Calculated properties

crystal; space group; functional; lattice constant a [Å]; lattice constant c [Å]
HgCdSeTe; R3m; DFT-PBE; 4.554; 22.28